First-principles data

MnAu8Zn2 (C2/m, no. 12) was studied in r2SCAN meta-GGA, where its ΔE_f equals -0.18 eV per atom. Within r2SCAN meta-GGA, TbFe4Al8 (I4/mmm, no. 139) is found to have a local magnetic moment on Tb excluding 4f moments of -0.10 μ_B and a local magnetic moment on Fe excluding 4f moments of 2.01 μ_B. CaLaPd2Cu2 (P-3m1, no. 164) was studied in r2SCAN meta-GGA, where its C11 equals 128 GPa, its C12 equals 88.6 GPa, its C13 equals 47.1 GPa, its C33 equals 73.0 GPa, its C44 equals 26.6 GPa and its C14 equals -0.2 GPa. C-type RhP3O9 was studied in r2SCAN shifted to the HSE06 gap, where its refractive index in the long-wavelength limit equals 1.75, its electronic dielectric constant equals 3.07, its optical constant n at 589 nm equals 1.78, its Δn(λ → ∞) equals 0.051, its optical anisotropy Δn (589 nm) equals 0.061 and its Abbe no. equals 37. Within r2SCAN meta-GGA, YCuGe (P63/mmc) is found to have a C11 of 210 GPa, a C12 of 59.8 GPa, a C13 of 61.8 GPa, a C33 of 114 GPa and a C44 of 58.6 GPa. Nb3InC (Cmcm, no. 63) was studied in r2SCAN meta-GGA, where its shear elastic modulus equals 56.2 GPa, its Young modulus equals 151 GPa, its Poisson ratio equals 0.35, its density ρ equals 8.23 g/cm^3, its K equals 158 GPa and its elastic anisotropy (universal index) equals 1.4. Sr3AuGa3Ge2 (P-62m, no. 189) was studied in r2SCAN meta-GGA, where its shear elastic modulus equals 32.4 GPa, its Young modulus equals 80.9 GPa, its Poisson ratio equals 0.25, its density ρ equals 6.39 g/cm^3, its K equals 53.1 GPa and its elastic anisotropy (universal index) equals 0.73. Zr3Ti2Ga3 (P63/mcm) was studied in r2SCAN meta-GGA, where its imaginary part of the interband dielectric function at 3 eV equals 13 and its imaginary part of the interband dielectric function at 5 eV equals 7.7. Ni3Mn(PO4)4 (Pm, no. 6) was studied in r2SCAN+U, where its mean atomic volume equals 10.6 A^3/atom. Within r2SCAN+rVV10, Pb7SnTe8 (Fm-3m) is found to have a number of electrons in occupied 5s states per Te atom of 1.8, a band center ε_5s − E_VBM of occupied Te states of -11.13 eV, a number of electrons in occupied 5p states per Te atom of 4.4 and a band center ε_5p − E_VBM of occupied Te states of -2.48 eV. Within r2SCAN+U+rVV10, CdInVCl6 (C2, no. 5) is found to have a shortest V–Cl distance of 2.38 Å, a shortest Cd–Cl distance of 2.61 Å and a shortest In–Cl distance of 3.07 Å. Mg6InBi5 (P-1, no. 2) was studied in r2SCAN+rVV10, where its number of electrons in occupied 6p states per Bi atom equals 4.2 and its mean energy of the filled bismuth 6p states measured from the Fermi level equals -2.42 eV.